[r2SCAN+rVV10//rev-vdW-DF2] OCFO adsorbed on Cu(111) (remark: the same calculation in rev-vdW-DF2 missed its lab check): E_f (vs. H2O(g), CH4(g), HF(g), H2(g)) = 1.75 eV
[rev-vdW-DF2] α-cristobalite SiO2(101) slab bearing 4.9 single silanols (≡Si-OH) per square nanometer of surface, band of the antisymmetric C-H stretch of CH2 bonded to two C (one mode per cell) at the reacting site after the step O-H* + Ru(EtCp)(dmpd) → O-Ru(EtCp)* + Hdmpd (dmpd = 2,4-dimethylpentadienyl), A_cell = 1.6 nm² (remark: such values missed their lab check in r2SCAN+rVV10; the product may have lower forms): harmonic frequency = 2939 cm⁻¹
[dielectric-dependent range-separated hybrid r2SCAN] 1T-HfS2 (monolayer, free-standing), defect: Pd adatom (remark: depends on the cell's size; such values missed their lab check): (+2/+1) level relative to the valence band maximum = 0.28 eV, (+2/+1) level's depth below the conduction band minimum = 2.77 eV, Fermi-level position of the +2/+1 charge-state transition, with the vacuum level as zero = -7.21 eV
[r2SCAN meta-GGA] InGaZnO4 in the amorphous state, O atom (bonded to 1 In, 1 Ga and 1 Zn; 3.13 Å from the defect) at interstitial H (charge -1; as H on metal; nearest metals In at 1.9 Å, In at 2.0 Å, Zn at 3.3 Å, Zn at 3.3 Å and Ga at 3.3 Å) (remark: not checked against measurements; a learned potential made the glass; usually not the lowest form at this charge; without the cell's charged background, about 0.2 eV higher per unit of positive charge; with the core hole its sign may differ): ΔEB(O 1s, initial state) with respect to the pristine-film O average = -0.37 eV, defect-induced initial-state shift in the O 1s binding energy of the same atom = -0.02 eV
[r2SCAN on r2SCAN+rVV10 geometries] Zr2Al2O7 in the amorphous state, reaction Al-O + HF → Al-F + H-O of one molecule with one Al-O bond, one site chosen for a low-lying TS, bond length 1.84 Å, attacked Al neighbors: 5 O, leaving O neighbors: 2 Al + 1 Zr, angles to the bond: 99°, 106° (remark: the same calculation in r2SCAN+rVV10 missed its lab check on reaction energies; a learned potential made the glass; other bonds change too; the search is unsure in glasses with a metal; the molecule falls apart with no barrier; the attacked bond doesn't fully break): reaction energy relative to the gas-phase molecule and the pristine glass (negative = exothermic) = -1.08 eV
[LAK on r2SCAN geometries] amorphous oxide with a metal composition of In:Ga:Zn = 10:1:1, O atom (bonded to 3 In and 1 Zn; 3.58 Å from the defect) at interstitial H (charge +1; as a hydroxyl; nearest metals In at 2.5 Å, In at 2.6 Å, In at 2.7 Å, In at 2.9 Å and In at 3.1 Å) (remark: such values missed their lab check; a learned potential made the glass; includes a lasting rearrangement of the glass): ¹⁷O C_Q = -1.89 MHz
[LAK on r2SCAN geometries] P-substituted Si3Ge (P-4m2 host, 0.694% P occupancy of the Si sites, 2.5×10²⁰ dopants per cm³), ordered alloy, periodic array of neutral dopants, site beside 4 Si, at the undoped r2SCAN lattice, site symmetry -42m, no spin-orbit coupling (remark: not checked against measurements; another form is close in energy, and other methods may prefer it): root-mean-square matrix element for electron scattering by dopants, multiplied by the cell volume, at wavevector transfer 0.38 Å⁻¹ and 0.18 eV from the band edge = 6 eV Å³
[HSE06 hybrid DFT] model structure 4 for the SiO2-on-Si(001) system, Si atom (bonded to 5 O at 1.66 to 1.81 Å; 1.8 Å from the defect's centre; 3.9 Å into the amorphous SiO2 from the interface) at an O dangling bond (backed by one Si) (charge -1; 3.1 Å into the amorphous SiO2 from the interface) in a stack (remark: one small model of the interface): Si IAO charge (ground state) = 1.80 e